With GGA-PBE, we obtain for a Cu-on-Ni substitution in half-Heusler LuNiSb (F4̄3m, no. 216) (1 in 8) a calculated HOMO-LUMO energy gap ΔEHL of 0.000 eV.
With GGA-PBE, we obtain for a (112̄0)-oriented surface of AgHF₂ (silver hydrogen fluoride) (R3̄m, no. 166) (7.4 Å film) an ionization potential of 5.97 eV.
With GGA-PBEsol, we obtain for the (10-10) surface of SiC (P63/mmc) (9.9 Å film) a density of states N(E) averaged over approximately EF ± 0.2 eV of 0.409 states/eV per atom.
With r2SCAN+rVV10, we obtain for TaW2ZrSe5S3 (Pm) (remark: doubtful: it includes the strain energy of another functional's geometry) a formation energy from the elements of -0.93 eV atom⁻¹.
With GGA-PBEsol, we obtain for YMn₂GeC (Cmcm, no. 63) a formation energy from the elements of -0.48 eV atom⁻¹.
With GGA-PBE, we obtain for Nb₆AlIn (Pm3̄, no. 200) a density of states N(E) averaged over approximately EF ± 0.4 eV of 1.287 states/eV per atom and a highest zone-center phonon frequency of the computed cell of 271.7 cm^-1.
Calculations on a neutral missing P atom (site 3 of 3) in TaNb₃P₄ (C2, no. 5) (32-atom cell, from the pure elements) with GGA-PBEsol yield a formation enthalpy of 4.58 eV.
Calculations on a freestanding sheet of InTaS₂Se₂ (Pm, no. 6) (2 layers) with PBE+D3(BJ) yield a mean NN distance of 2.523 Å, a z_max − z_min of the atomic positions of 8.961 Å and a mean interlayer distance of 5.860 Å.
Calculations on HfMoN₂(112̄0) (P6̄m2, no. 187) (7.4 Å film) with r²SCAN (remark: doubtful: it includes the strain energy of another functional's geometry) yield a surface energy σ of 1.62 J/m^2.
Calculations on GeSiO₄(001) (P2₁, no. 4) (7.0 Å film) with GGA-PBEsol yield an ionization potential of 8.05 eV.
With DFT-LDA, we obtain for B1 tantalum monocarbide(001) (11.1 Å film) a density of states N(E) averaged over approximately EF ± 0.2 eV of 0.334 states/eV per atom.
Calculations on CoAuPb₄(100) (I422, no. 97) (13.8 Å film) with DFT-LDA yield a vacuum work function of 3.98 eV.
Calculations on Sc₂TaNbO₈ (C222, no. 21) with GGA-PBE (remark: doubtful) yield a harmonic average of the effective mass of holes over crystal directions of 1.850 m0.
Calculations on TiTa₂NbCo₈ (P3m1, no. 156) with GGA-PBEsol yield a formation energy from the elements of -0.26 eV atom⁻¹.
With r²SCAN, we obtain for a Nb-on-Hf substitution in Pb₂HfTiO₆ (Amm2, no. 38) (1 in 4) (remark: doubtful) a M_tot per cell of 1 μB and a highest spin magnetic moment among all atomic sites of 0.280 μB.
Calculations on MoRu₃(0001) (P6₃/mmc, no. 194) (4.3 Å film) with PET-MAD-S 1.6 (machine-learned potential) yield a surface energy σ of 2.47 J/m^2.